Computed values

formula & method & remark & adsorption energy from the isolated gas-phase atom, surface-incorporated or rearranged configuration [eV] \\
\hline
a single Mo adatom on one layer of pseudomorphic Cu on Ir(111) & r2SCAN+rVV10 & this method missed its lab check on metal adatoms; the added element's arrangement is assumed; one such structure, met by chance & -4.763 \\